When spinel MgRh2O4 in Fd-3m is calculated with Boltzmann equation in r²SCAN, the proportion of κL due to wave-like phonon tunnelling at 300 K (Boltzmann equation, r2SCAN) is 1 %, the average lattice thermal conductivity at 300 K from the Boltzmann transport equation with r2SCAN is 55.59 W/m·K, the κph anisotropy ratio (max/min, 300 K, r2SCAN-BTE) is 1.00, the lowest directional κL at 300 K (r2SCAN) is 55.60 W/m·K and the mean relative spectral width of the phonon modes at 300 K from Boltzmann transport theory at the r²SCAN level is 0.5 %. We ran Boltzmann equation in r²SCAN on LiSmP4O12 in C2/c and found that its proportion of κL due to wave-like phonon tunnelling at 300 K (Boltzmann equation, r2SCAN) is 11 %, its average lattice thermal conductivity at 300 K from the Boltzmann transport equation with r2SCAN is 3.23 W/m·K, its κL,max/κL,min (r2SCAN, 300 K) is 1.2, its lowest directional κL at 300 K (r2SCAN) is 3.03 W/m·K and its average frequency-normalised phonon broadening at 300 K at the r2SCAN level is 1.7 %.